Simulation summary

* triclinic W6La4O23Te [P1, triclinic]: HSE06 calculated band gap 2.9 eV
* Pr2Os2I [P63/mmc]: HSE06 (remark: 4f levels left out) calculated band gap 0.0 eV
* monoclinic PtPd3B2 [Pm, monoclinic]: r²SCAN calculated band gap 0.0 eV
* monoclinic HfAgRbSeS2 [P2_1/m, monoclinic]: DD-RSH-CAM with spin-orbit coupling calculated band gap 1.7 eV
* cubic LiNa2SbTe3 [P2_13, cubic]: HSE06 calculated band gap 2.0 eV
* orthorhombic TaTi3N5 [Cmmm, orthorhombic]: r²SCAN calculated band gap 0.0 eV
* ZnBeS2 [R3m]: HSE06 calculated band gap 3.9 eV
* AgI [C2/c]: HSE06+D3 calculated band gap 1.7 eV [experiment: AgI (phase not stated): band gap = 2.8 eV (298 K)]
* MoIrPt7 [Fmm2]: r²SCAN calculated band gap 0.0 eV
* monoclinic VZnCs3Se5 [C2/m, monoclinic]: r2SCAN+rVV10 calculated band gap 1.3 eV
* tetragonal strontium hafnate [I4/mcm, tetragonal]: G0W0 with spin-orbit coupling calculated band gap 6.3 eV [experiment: SrHfO3 (cubic perovskite, Pm-3m): band gap = 6.1 eV]
* HfGe7Si4Se24 [P1]: HSE06 calculated band gap 2.0 eV